First-principles data

crystal	symmetry	case	functional	remark	result
tetragonal Mg2SnSiN4	I-4	uniaxial strain ε = +1% along [001]	DFT-PBEsol	-	energy relative to the unstrained cell 0.303 meV/atom; uniaxial stress, positive in tension 0.853 GPa
α-quartz GeO2	P3121	-0.75% uniaxial strain along [1-100]	DFT-r2SCAN	-	energy relative to the unstrained cell 0.226 meV/atom; uniaxial stress, positive in tension -0.391 GPa
monoclinic NiCu9	Cm	[001] axis strained by -3%, remaining dimensions unchanged	MEAM (force field)	-	energy relative to the unstrained cell 7.271 meV/atom; uniaxial stress, positive in tension -6.855 GPa
trigonal Hg3Zn3SSe5	P3m1	+1.2% (0001) biaxial strain	DFT-PBEsol	-	energy relative to the unstrained cell 1.770 meV/atom; mean in-plane stress, positive in tension 1.102 GPa
rhombohedral Ba2CoB2O6	R-3m	+3.6% (0001) biaxial strain	SevenNet-0 (machine-learned potential)	-	energy relative to the unstrained cell 26.05 meV/atom; mean in-plane stress, positive in tension 8.596 GPa
monoclinic InAl5Sb6	Pm	-0.5% (001) biaxial strain	PET-OMAD-S (machine-learned potential)	-	energy relative to the unstrained cell 0.482 meV/atom; mean in-plane stress, positive in tension -0.537 GPa
cubic Cs2RbAsF6	Fm-3m	(110) biaxial strain, ε∥ = +2.4%, ε⊥ = 0	DFT-PBEsol	-	energy relative to the unstrained cell 4.670 meV/atom; mean in-plane stress, positive in tension 1.391 GPa
tetragonal ScPt5In2	I4/mmm	-1.5% (001) biaxial strain	PET-OMAD-S (machine-learned potential)	-	energy relative to the unstrained cell 5.049 meV/atom; mean in-plane stress, positive in tension -3.463 GPa
monoclinic Hf3ZrPd4Ge4	Pm	-0.5% (001) biaxial strain	DFT-HSE06	-	energy relative to the unstrained cell 0.800 meV/atom; mean in-plane stress, positive in tension -1.516 GPa
monoclinic WO3	P21/c	+1% biaxial strain in the (010) plane	SevenNet-l3i5 (machine-learned potential)	doubtful	energy relative to the unstrained cell 1.991 meV/atom; mean in-plane stress, positive in tension 2.540 GPa
tetragonal Sc2TiZnN	P4/mmm	uniaxial strain ε = -3% along [001]	PET-OMat-S (machine-learned potential)	-	energy relative to the unstrained cell 10.45 meV/atom; uniaxial stress, positive in tension -6.871 GPa
rhombohedral NaCdI3	R-3	-2% (0001) biaxial strain	PET-OMat-S (machine-learned potential)	-	energy relative to the unstrained cell 3.034 meV/atom; mean in-plane stress, positive in tension -0.593 GPa
cubic Sc2Ti6N	Fm-3m	uniaxial strain ε = -3% along [001]	CHGNet 0.3.0 (machine-learned potential)	-	energy relative to the unstrained cell 0.923 meV/atom; uniaxial stress, positive in tension -0.448 GPa
orthorhombic SrSn3Ti4O12	Amm2	uniaxial strain ε = -1% along [010]	DFT-PBEsol	-	energy relative to the unstrained cell 0.466 meV/atom; uniaxial stress, positive in tension -1.240 GPa
M-Nb2O5	-	[110] axis strained by +2%, remaining dimensions unchanged	DFT-PBEsol	-	energy relative to the unstrained cell 5.196 meV/atom; uniaxial stress, positive in tension 5.593 GPa
Mg2PdAl	P4/mmm	-3.6% uniaxial strain along [100]	EAM (force field)	-	energy relative to the unstrained cell 0.341 meV/atom; uniaxial stress, positive in tension -0.144 GPa
wurtzite InN	P63mc	+1.5% shear strain between [11-20] and [1-100]	vdW-DF3-opt1	-	energy relative to the unstrained cell 0.556 meV/atom; shear stress 0.771 GPa
SnCd3STe3	P3m1	+0.8% biaxial strain in the (11-20) plane	DFT-r2SCAN	-	energy relative to the unstrained cell 0.513 meV/atom; mean in-plane stress, positive in tension 0.368 GPa
SiO2	P6322	-0.8% uniaxial strain along [11-20]	non-SCC DFTB (tight binding)	-	energy relative to the unstrained cell 0.210 meV/atom; uniaxial stress, positive in tension -0.577 GPa
NiAs-type BaO	-	-2% (10-10) biaxial strain	PET-MAD-S 1.6 (machine-learned potential)	-	energy relative to the unstrained cell 6.108 meV/atom; mean in-plane stress, positive in tension -2.449 GPa
cubic Cr3Co	Pm-3n	uniaxial strain ε = +0.8% along [001]	DFT-PBEsol	-	energy relative to the unstrained cell 0.870 meV/atom; uniaxial stress, positive in tension 3.369 GPa
monoclinic Fe2Pt3Ni2	Cm	(010) biaxial strain, ε∥ = -3%, ε⊥ = 0	PET-OMat-S (machine-learned potential)	-	energy relative to the unstrained cell 29.49 meV/atom; mean in-plane stress, positive in tension -13.62 GPa
monoclinic Cd2Hg2S3Se	Pm	-0.75% (010) biaxial strain	Stillinger-Weber (force field)	-	energy relative to the unstrained cell 1.047 meV/atom; mean in-plane stress, positive in tension -0.874 GPa
orthorhombic Zn2SnGeN4	Pmn21	(010) biaxial strain, ε∥ = +2.25%, ε⊥ = 0	PET-MAD-S 1.6 (machine-learned potential)	-	energy relative to the unstrained cell 14.71 meV/atom; mean in-plane stress, positive in tension 8.072 GPa